Simulation summary

compound & symmetry & method & result \\
\hline
tetragonal NbIn$_2$ intermetallic & P4/mmm & PBEsol & lowest optical phonon frequency at Γ (imaginary shown as negative) 65.97 cm-1; phonon-limited basal-plane resistivity at 300 K 14.17 μΩ-cm; c-axis resistivity due to electron-phonon scattering at 300 K 67.23 μΩ-cm; e-ph coupling constant 0.288; electronic MFP λ$_e$ (T = 300 K) 9.687 nm \\
trigonal Sn$_2$TiS$_3$Se$_3$ & P3m1 & rVV10 & lowest optical phonon frequency at Γ (imaginary shown as negative) 20.26 cm-1 \\